[r²SCAN] amorphous InGaZnO4 cooled from the melt at 270 K/ps, O atom (bonded to 1 In, 1 Ga and 2 Zn; 3.85 Å from the defect) at interstitial H (charge -1; as H on metal; nearest metals Zn at 1.7 Å, In at 1.9 Å, Zn at 2.6 Å, Ga at 2.8 Å and Ga at 3.0 Å) (remark: not checked against measurements; a learned potential made the glass; usually not the lowest form at this charge; without the cell's charged background, about 0.2 eV higher per unit of positive charge; with the core hole its sign may differ): initial-state O 1s binding-energy shift (relative to its element's mean in the defect-free film) = -0.30 eV, initial-state O 1s binding-energy shift (relative to the same atom without the defect) = -0.03 eV